We ran r2SCAN on the (110) surface of BaGa$_2$B$_2$O$_7$ in Cmcm, No. 63 and found that its E$_{vac}$ − E$_{VBM}$ is 6.6 eV.
When the (11$\bar{2}$0) surface of NaCa$_3$IrO$_6$ in R$\bar{3}$c, No. 167 is calculated with r2SCAN, the E$_{vac}$ − E$_{VBM}$ is 3.1 eV.
When the (20$\bar{1}$) surface of Ga$_2$Se$_5$ in C2/m, No. 12 is calculated with r2SCAN, the E$_{vac}$ − E$_{VBM}$ is 5.6 eV.
When the (111) surface of TlPr$_3$O$_6$ in Ia$\bar{3}$, No. 206 is calculated with r2SCAN (remark: 4f levels left out), the E$_{vac}$ − E$_{VBM}$ is 5.4 eV.
We ran r2SCAN on the (010) surface of Mg3CdO4 in Pmn21 and found that its E$_{vac}$ − E$_{VBM}$ is 5.7 eV.
We ran r2SCAN on the (0001) surface of Li$_2$Cd$_2$O$_3$ in R$\bar{3}$m, No. 166 and found that its E$_{vac}$ − E$_{VBM}$ is 3.9 eV.
We ran r2SCAN on the (110) surface of zincblende zinc polonide and found that its E$_{vac}$ − E$_{VBM}$ is 4.9 eV.
When the (1$\bar{1}$0) surface of RbSbBrF$_3$ in P$\bar{1}$, No. 2 is calculated with r²SCAN+rVV10, the E$_{vac}$ − E$_{VBM}$ is 6.3 eV.
When the (100) surface of CdGaSbS in Pmn2$_1$, No. 31 is calculated with r2SCAN, the E$_{vac}$ − E$_{VBM}$ is 5.3 eV.
We ran r²SCAN+U on the (111) surface of GaNbI$_8$ in Cmcm, No. 63 and found that its E$_{vac}$ − E$_{VBM}$ is 6.4 eV.
When the (010) surface of Ga$_2$TeSe$_2$ in Cc, No. 9 is calculated with r2SCAN, the E$_{vac}$ − E$_{VBM}$ is 5.0 eV.
We ran r²SCAN+rVV10 on the (010) surface of ZnAuGaS$_3$ in Cm, No. 8 and found that its E$_{vac}$ − E$_{VBM}$ is 5.9 eV.
We ran r2SCAN on the (0001) surface of PbAs$_2$O$_6$ in P$\bar{3}$1m, No. 162 and found that its E$_{vac}$ − E$_{VBM}$ is 5.6 eV.
When the (100) surface of Cd2ZnSe2S in Cmc21 is calculated with r²SCAN+rVV10, the E$_{vac}$ − E$_{VBM}$ is 6.1 eV.
When the (100) surface of Cs3SCl in Pnma is calculated with r2SCAN, the E$_{vac}$ − E$_{VBM}$ is 2.5 eV.
We ran r2SCAN on the (100) surface of rocksalt lithium hydride and found that its E$_{vac}$ − E$_{VBM}$ is 4.3 eV.
We ran r²SCAN+rVV10 on the (111) surface of PbCu$_2$O$_2$ in C2/c, No. 15 and found that its E$_{vac}$ − E$_{VBM}$ is 4.5 eV.
When the (10$\bar{1}$1) surface of BaMg$_2$Sb$_2$ in P$\bar{3}$m1, No. 164 is calculated with r²SCAN+rVV10, the E$_{vac}$ − E$_{VBM}$ is 3.9 eV.
We ran r²SCAN+rVV10 on the (10$\bar{1}$1) surface of SrMg$_2$Sb$_2$ in P$\bar{3}$m1, No. 164 and found that its E$_{vac}$ − E$_{VBM}$ is 4.0 eV.
When the (120) surface of AgHg2GaS4 in Pmn21 is calculated with r²SCAN+rVV10, the E$_{vac}$ − E$_{VBM}$ is 6.0 eV.
We ran r²SCAN+rVV10 on the (010) surface of ordered InSe$_{0.25}$S$_{0.75}$ in Pmn2$_1$, No. 31 and found that its E$_{vac}$ − E$_{VBM}$ is 5.4 eV.
We ran r2SCAN on the (010) surface of CaBeO$_2$ in P2$_1$2$_1$2$_1$, No. 19 and found that its E$_{vac}$ − E$_{VBM}$ is 5.3 eV.
We ran r2SCAN on the (010) surface of Ca$_2$AlF$_7$ in Pnma, No. 62 and found that its E$_{vac}$ − E$_{VBM}$ is 9.2 eV.
When the (001) surface of rubidium tungstate (Rb$_2$WO$_4$) in C2/m, No. 12 is calculated with r²SCAN+rVV10, the E$_{vac}$ − E$_{VBM}$ is 6.7 eV.